Task: estimate the PBE result for the yttrium lutetium scandium oxide Y2LuScO6 [R3] (ordering with R3 symmetry, 54% of pairs unlike).
Answer: E_f -3.57 eV atom⁻¹

Task: estimate the PET-OMat-S (machine-learned potential) result for Bi3Pb intermetallic [Cm].
Answer: E_f 0.09 eV atom⁻¹